Simulation summary

According to SevenNet-0 (machine-learned potential), InAl2As2Sb in P3m1 has a bulk modulus B0 of 53 GPa.
At the rVV10 level, SnPbSi2S6 in P312 shows an isotropic shear modulus μ (Hill approximation) of 9.39 GPa, an E_VRH of 25.47 GPa, an elastic stiffness c11 of 89.16 GPa, an elastic stiffness c12 of 34.19 GPa and an elastic stiffness c13 of 5.78 GPa.
At the DFT (r2SCAN) level, V2Al in Cmcm (remark: without LO-TO splitting) shows an ω_max(Γ) of 392 cm-1.
According to LAK, orthorhombic Li₂SiSe₃ in Imm2 has an electron effective mass m* of 0.41 m_0.
According to PET-OMat-S (machine-learned potential), orthorhombic Al₂In₂PAsSb₂ in Fmm2 (-1% strain applied along the [100] axis) has a lowest optical-branch frequency at the BZ center (negative for an imaginary mode) of 53.01 cm-1.
At the DFT-PBEsol level, tetragonal InGaSbP in P4/nmm (in the InGaSbAs lattice) (remark: doubtful) shows a near-Fermi-level density of states (DOS, window half-width ≈ 0.2 eV) of 0.341 states/eV per atom.
At the DFT-PBEsol level, hexagonal AgCu₆In in P6̄m2 shows a resistivity ρ at 300 K of 4 μΩ·cm.
According to DFT (r2SCAN), Sr2GeSe4 in Ama2 has a formation energy from the elements of -1.5 eV per atom.
At the r2SCAN+D4 level, monoclinic InGaAl₂P₃As in Cm shows a computed bandgap of 1.8 eV.
According to DD-RSH-CAM, orthorhombic magnesium zirconate (MgZrO₃) in Imma has a computed minimum direct band gap of 6.004 eV.
According to PET-MAD-S 1.6 (machine-learned potential), Rb3K3Te2F2 in Fmmm has a transverse elastic wave velocity in the polycrystal of 1.937 km/s and a Debye temperature from elastic constants of 203.5 K.
At the hybrid DFT (HSE06) level, tetragonal SrAg₂S₂ in I4₁/amd (remark: without LO-TO splitting) shows an ω_max(Γ) of 339 cm-1.